Ge in −1% strained Si(001) in the presence of As (Δμ = −0.3 eV); r2SCAN; surface energy 0.712 J/m²; clearing potential -0.975 eV; distance to a phase boundary 0.67 eV
P in −2% strained Ge(001) in the presence of Se (Δμ = −0.1 eV); LDA; surface energy 0.501 J/m²; mean surface stress 1.20 N/m; distance to a phase boundary 0.55 eV; segregation energy 0.0171 eV
Si in +2% strained Ge(001) in the presence of I (Δμ = −0.05 eV); r2SCAN; surface energy 0.343 J/m²; clearing potential -0.823 eV; mean surface stress -0.473 N/m; distance to a phase boundary 0.68 eV; segregation energy -0.123 eV